When TaV$_{3}$N$_{4}$ (Cmm2) is calculated with SevenNet-l3i5 (machine-learned potential), the shear modulus (Hill average) is 137.2 GPa, the Young's modulus (Hill average) is 357.0 GPa, the Poisson's ratio (Hill average) is 0.301, the longitudinal speed of sound in a polycrystal is 7.429 km/s, the transverse speed of sound in a polycrystal is 3.967 km/s and the elastic Debye temperature is 627.9 K. We ran PET-MAD-S 1.6 (machine-learned potential) on K$_{4}$AuCl$_{3}$ (Pm$\bar{3}$m) and found that its shear modulus (Hill average) is 10.76 GPa, its Young's modulus (Hill average) is 26.49 GPa, its elastic constant C11 is 41.57 GPa, its elastic constant C12 is 3.88 GPa, its elastic constant C44 is 7.26 GPa and its Poisson's ratio (Hill average) is 0.232. We ran MACE-MPA-0 (machine-learned potential) on YCu$_{2}$Ga$_{2}$ (I4/mmm) and found that its shear modulus (Hill average) is 36.41 GPa, its Young's modulus (Hill average) is 96.17 GPa, its elastic constant C11 is 117.6 GPa, its elastic constant C12 is 64.92 GPa, its elastic constant C13 is 78.34 GPa and its elastic constant C33 is 130.8 GPa. When Cd2Sn2P3Sb (C2) is calculated with PET-OMat-S (machine-learned potential), the shear modulus (Hill average) is 25.15 GPa, the Young's modulus (Hill average) is 64.16 GPa, the Poisson's ratio (Hill average) is 0.276, the longitudinal speed of sound in a polycrystal is 4.057 km/s, the transverse speed of sound in a polycrystal is 2.258 km/s and the elastic Debye temperature is 245.1 K. When Pb$_{3}$SrO$_{4}$ (Cmmm) is calculated with GGA-PBEsol, the shear modulus (Hill average) is 43.86 GPa, the Young's modulus (Hill average) is 114.6 GPa, the highest zone-centre vibration of the computed cell is 396.3 cm⁻¹, the Poisson's ratio (Hill average) is 0.306, the longitudinal speed of sound in a polycrystal is 4.106 km/s and the transverse speed of sound in a polycrystal is 2.171 km/s. We ran PET-OMat-S (machine-learned potential) on CoNi2Ga (P4/mmm) and found that its shear modulus (Hill average) is 70.14 GPa, its Young's modulus (Hill average) is 185.6 GPa, its elastic constant C11 is 212.6 GPa, its elastic constant C12 is 158.6 GPa, its elastic constant C13 is 143.5 GPa and its elastic constant C33 is 260.1 GPa. When Cd$_{2}$AlPO$_{2}$ (Cmc2$_{1}$) is calculated with GGA-PBEsol, the shear modulus (Hill average) is 23.62 GPa, the Young's modulus (Hill average) is 65.26 GPa, the highest zone-centre vibration of the computed cell is 679.8 cm⁻¹, the Poisson's ratio (Hill average) is 0.382, the longitudinal speed of sound in a polycrystal is 4.868 km/s and the transverse speed of sound in a polycrystal is 2.131 km/s. We ran GGA-PBEsol on Ba$_{3}$SiSeS$_{3}$O (R3m) and found that its shear modulus (Hill average) is 17.37 GPa, its Young's modulus (Hill average) is 45.79 GPa, its elastic constant C11 is 83.16 GPa, its elastic constant C12 is 43.99 GPa, its elastic constant C13 is 27.12 GPa and its elastic constant C33 is 44.18 GPa. When YVN$_{2}$ (P6$_{3}$/mmc) is calculated with PET-OMat-S (machine-learned potential), the shear modulus (Hill average) is 138.1 GPa, the Young's modulus (Hill average) is 336.6 GPa, the elastic constant C11 is 379.9 GPa, the elastic constant C12 is 97.16 GPa, the elastic constant C13 is 96.98 GPa and the elastic constant C33 is 460.0 GPa. When ordered CuIn$_{0.5}$Al$_{0.5}$S$_{0.5}$Se$_{1.5}$ (P1) is calculated with MACE-MPA-0+D3(BJ) (machine-learned potential), the shear modulus (Hill average) is 22.43 GPa, the Young's modulus (Hill average) is 60.59 GPa, the Poisson's ratio (Hill average) is 0.351, the longitudinal speed of sound in a polycrystal is 4.384 km/s, the transverse speed of sound in a polycrystal is 2.103 km/s and the elastic Debye temperature is 251.2 K. When CsSnTlCl6 (P312) is calculated with GGA-PBEsol, the shear modulus (Hill average) is 2.46 GPa, the Young's modulus (Hill average) is 6.91 GPa, the elastic constant C11 is 19.96 GPa, the elastic constant C12 is 16.92 GPa and the elastic constant C13 is 9.15 GPa. When WTi$_{4}$ (C2/m) is calculated with EAM (force field), the shear modulus (Hill average) is 50.83 GPa, the Young's modulus (Hill average) is 135.7 GPa, the Poisson's ratio (Hill average) is 0.335, the longitudinal speed of sound in a polycrystal is 5.352 km/s, the transverse speed of sound in a polycrystal is 2.669 km/s and the elastic Debye temperature is 343.6 K. We ran MACE-MPA-0 (machine-learned potential) on ZrIrGe (P$\bar{6}$m2) and found that its shear modulus (Hill average) is 65.30 GPa, its Young's modulus (Hill average) is 173.4 GPa, its elastic constant C11 is 335.3 GPa, its elastic constant C12 is 211.4 GPa, its elastic constant C13 is 89.33 GPa and its elastic constant C33 is 189.6 GPa. When Sc2TeSe (P63/mmc) is calculated with PET-OMat-S (machine-learned potential), the shear modulus (Hill average) is 39.47 GPa, the Young's modulus (Hill average) is 99.93 GPa, the elastic constant C11 is 106.6 GPa, the elastic constant C12 is 46.54 GPa, the elastic constant C13 is 53.30 GPa and the elastic constant C33 is 123.3 GPa. We ran GGA-PBEsol on AgCuCdSiSe$_{4}$ (I$\bar{4}$) and found that its shear modulus (Hill average) is 19.97 GPa, its Young's modulus (Hill average) is 54.26 GPa, its elastic constant C11 is 83.21 GPa, its elastic constant C12 is 57.49 GPa and its elastic constant C13 is 55.07 GPa. We ran GGA-PBEsol on rock-salt magnesium selenide (Fm$\bar{3}$m) and found that its shear modulus (Hill average) is 44.55 GPa, its Young's modulus (Hill average) is 108.9 GPa, its energy relative to the zinc blende structure is -49.98 meV/atom, its Poisson's ratio (Hill average) is 0.223 and its longitudinal speed of sound in a polycrystal is 5.425 km/s.